DFT results

When inverse Heusler SnRuMn2 (-1.5% isotropic strain within the (111) plane) is calculated with BEEF-vdW, the volume is 15.4 Å³/atom.

We ran DFT (LDA) on Cd2OTe [I-42d] and found that its volume is 22.7 Å³/atom.